Simulation summary

With r2SCAN+rVV10, we obtain for Bi2S (P2/m) a cell volume per atom of 31 A^3/atom.
Calculations on H_{i} in trigonal Mg3AsI3 (P-3m1) with r2SCAN+rVV10, against HSE06's band edges yield a defect donor level below the conduction band edge of 1.58 eV, an acceptor ionization energy ΔE_A from the valence band edge of 1.20 eV, a deepest defect level measured from the nearest band edge of 1.20 eV and a formation energy of interstitial H⁺ with the Fermi level at the valence band maximum of 0.71 eV.
Calculations on V2W2O11 (P-1) with r2SCAN+D4 yield a theoretical lowest direct bandgap of 1.42 eV.
With r2SCAN, we obtain for Ba2Ce(O2)4 (I-42m) an E_f of -2.0 eV atom⁻¹.